GGA-PBEsol gives S_O in rhombohedral Zr3O (R-3c, rhombohedral) (1 of 8 replaced) a substitution energy of 3.04 eV.